Calculated properties

Q: What does rev-vdW-DF2 give for the Al_4 cluster on a 1T-HfS2 monolayer (unreacted with the surface) (remark: the same calculation in r2SCAN+rVV10 missed its lab check; the flat form isn't level)?
A: The heaped or upright minus flat-lying energy difference is -0.03 eV.

Q: What does r2SCAN give for a Si₂Ge≡Ge• centre near the SiO2/relaxed Si0.5Ge0.5(001) interface (1.4 Å into the Si0.5Ge0.5 from interface 1, total charge 0, reaction: Ge• + HF → Ge-F + H) (remark: one path at one site in one model; not checked against measurements)?
A: The ΔE(∞), reactants and products each at infinite separation is 1.29 eV.

Task: estimate the PBEsol + Kubo-Greenwood result for a random distribution of V on the Al sublattice of intermetallic NiAl (space group Pm-3m) (2.8 per 100 lattice sites, or 6% of the Al sites, begun with parallel moments, atoms at rest, averaged over directions, two spin channels in parallel) (remark: spin mixing could raise it).
Answer: electrical resistivity in the T → 0 limit 38.1 μΩ cm and specific residual resistivity of the defects ρ0/c 13 μΩ cm per % of sites

Q: What does ωB97M-V//ωB97X-D3(BJ) give for the gas-phase dissociation Co(CO)2(NO)(PMe3) → Co(CO)(NO)(PMe3) + CO (remark: not checked against measurements; far from the other functionals; spin-contaminated)?
A: The dissociation energy at 0 K is 1.26 eV.

Task: estimate the vdW-DF2 result for adsorbed ZrCl4 on bare Nb(110) (coverage 0.81 per nm², intact) (remark: the same calculation in r2SCAN+rVV10 missed its lab check; partly dissociated, with a bond stretched by over 18%).
Answer: E_ads (negative for stable adsorption) -2.32 eV

Q: What does LC-ωPBE-D3(BJ)/SMD//B3LYP-D4 with no outer waters give for the aqueous conversion of [Mo(C2H5O7P2)(OH)(H2O)3]⁻ (octahedral, quartet, ligand bound by 2 phosphoryl O, protonated at alcohol O and phosphoryl O) to [Mo(C2H4O7P2)(H2O)4]⁻ (octahedral, quartet, ligand bound by 2 phosphoryl O, protonated at alcohol O) (balanced by liquid water; ligand, in any protonation state: 1-hydroxyethane-1,1-diphosphonate) (remark: not checked against measurements)?
A: The standard Gibbs energy change (ΔG°, 25 °C) is 4.6 kJ/mol.

Task: estimate the binary-encounter-Bethe (BEB) theory on G0W0 levels//ωB97X-D3(BJ) result for gaseous In(OAc)2 (name: bis(acetato)indium) (remark: this method missed its lab check).
Answer: peak total electron-impact ionisation cross-section 19.9 Å²

Task: estimate the ωB97X-D3(BJ) result for the gas-phase proton-transfer reaction Co(CH2CHCH2)(CO)3 + H2O2 → Co(OOH)(CO)3 + CH3CHCH2.
Answer: ΔS_rxn at 298 K and 1 bar 63.7 J/(mol K) and ZPE correction to ΔH_rxn -11.0 kJ/mol

Task: estimate the r2SCAN result for an O atom (bonded to 4 Zn; 3.51 Å from the defect) at an O vacancy with one H 2.5 Å away (charge -1; as H on metal; the missing O was bonded to 1 In and 3 Zn; the metals nearest to the vacant site are In at 1.6 Å, Zn at 1.8 Å, Zn at 1.8 Å, Zn at 2.1 Å and In at 3.4 Å) in amorphous indium zinc oxide with an atomic In:Zn ratio of 1:2 (remark: such values missed their lab check; a learned potential made the glass; it may ionize in a larger cell; metals trap two of the electrons, and in HSE06 such forms are almost never as stable as charge +1).
Answer: ¹⁷O C_Q -2.54 MHz and η (EFG) 0.25

Q: What does r2SCAN on HSE06 geometries give for Ir incorporated on the Si sublattice (Ir_Si) in α-quartz SiO2 (space group P3_221) (charge -2, spin 1/2, about C1 symmetry, nucleus: Ir with 4 O at 1.98 to 2.05 Å, part of the defect and with the most spin) (remark: transition-metal guests' couplings missed their lab check; the orbital term is left out, and may be large; the isotropic part lacks core polarization; in a test radical the isotropic part was over 25% off the all-electron value)?
A: The anisotropic ¹⁹³Ir hyperfine constant b (A∥ = a + 2b) is -19.7 MHz.

Q: What does RPBE on r2SCAN+rVV10 geometries give for a shorted capacitor of polar (Pca21) Hf0.5Zr0.5O2 (001) between N-ended WN(0001) electrodes (8 cation planes thick, ordered alloy, NiAs-type WN strained to fit the film, abrupt single-domain model, polarization counted from cubic fluorite) (remark: the same calculation in r2SCAN+rVV10 missed its lab check; the electrode is strained by up to 7.2%; the relaxation didn't fully converge; an electrode reconstructed; includes any change in the interface's bonding)?
A: The ferroelectric modulation of the electron barrier height (polarisation away from minus towards the electrode) is -1.84 eV.

Task: estimate the r2SCAN+rVV10 result for the reaction 1/2 Br2(g) → Br(surface) on CoSi2(111) (Si/Co/Si trilayer termination) + 3.6 Br/nm² (adsorbed on the bare surface) (1.10 nm² cell) (remark: not checked against measurements).
Answer: mean ΔE_rxn from zero up to this coverage -1.91 eV and mean energy of reaction for raising the coverage from 0.9 per nm² to this value -1.91 eV